compound & space group & case & theory & remark & surface energy [J/m2] \\
\hline
VTiO4 (100) surface & Cmmm & t_film = 12.9 Å & r2SCAN & doubtful: it includes the strain energy of another functional's geometry & 0.3 \\